PuCuCsSe₃ (space group Cmcm) was studied in r2SCAN+rVV10, where its CBM effective mass equals 9.80 m_e. barite-type KClO₄ was studied in r2SCAN meta-GGA, where its CBM effective mass equals 0.61 m_e. Within r2SCAN+rVV10, ZnCl2 (space group P21/c) is found to have a CBM effective mass of 0.43 m_e. Within r2SCAN+rVV10, C₁₃H₁₀ClFO₃S₂ (space group P1̄) is found to have a CBM effective mass of 4.70 m_e. FrK₂HoP₂O₈ (space group P3̄m1) was studied in r2SCAN meta-GGA, where its CBM effective mass equals 0.44 m_e. Within r2SCAN+rVV10, ULa₂Ba₃P₆ (space group C2/m) is found to have a CBM effective mass of 7.20 m_e. Within r2SCAN meta-GGA, Nb₂LiNaTe₄ (space group P3̄m1) is found to have a CBM effective mass of 0.61 m_e. Within r2SCAN meta-GGA, NpLa₂LiS₆ (space group P2₁/c) is found to have a CBM effective mass of 6.20 m_e.